Calculated properties

Formula, Method, Distance between the newly bonded W and I atoms in the first product [angstrom], Mayer bond index for the W-I bond formed in the first product, Charge on W in the first product from Hirshfeld population analysis [e], r(H–F) for the bond formed in the second product [angstrom], BO_Mayer(H–F) of the new bond in product 2
reaction of WOF4 with HI to form WOF3I and HF in the gas phase, ωB97X-D3(BJ), 2.61, 1.15, 0.86, 0.93, 0.97